| crystal | symmetry | system | functional | result |
|---|---|---|---|---|
| W₃MnCo₄P₄ | No. 6 | - | DFT-PBE | ΔH_f -0.48 eV per atom |
| Al₆Pt₆W | No. 8 | neutral aluminum vacancy (VAl) (site 4 of 4), 26-atom simulation cell | DFT-PBEsol | density of electronic states g(E) within roughly 0.4 eV on either side of the Fermi level 0.413 states/eV per atom |
| Sn₂AuCu₅ | No. 38 | lead on the tin site (PbSn) (site 2 of 2), 25% Pb-doped | DFT (r2SCAN) | unit-cell edge length a 4.270 Å; b-axis length 5.811 Å; lattice parameter c 9.919 Å; average of the 12 shortest interatomic distances from the doping site 2.905 Å; per-atom volume change ΔV/V_0 2.462 % |
| Nb₃Ta₂CN₄ | No. 8 | neutral hydrogen interstitial (Hᵢ), 30-atom simulation cell | PW91 | density of electronic states g(E) within roughly 0.4 eV on either side of the Fermi level 0.238 states/eV per atom |
| SnCu₄P₁₀ | No. 160 | germanium on the phosphorus site (GeP) (site 1 of 4), substitution level 1/20 | DFT (r2SCAN) | unit-cell edge length a 7.260 Å; lattice parameter c 17.88 Å; average of the 4 shortest interatomic distances from the doping site 2.360 Å; per-atom volume change ΔV/V_0 0.274 % |
| AgNO2 | Imm2 | neutral O vacancy, 32-atom cell | rev-vdW-DF2 | M_tot per cell 2 μ_B; highest spin moment of any atom 0.650 μ_B |
| VWS₃Te | No. 31 | - | optB88-vdW | calculated electronic band gap 0.00 eV |
| TcReO₆ | No. 123 | neutral oxygen vacancy (VO) (next to 2 Re), 32-atom supercell, referenced to the pure elements | MACE-MPA-0 (machine-learned potential) | E_form 2.84 eV |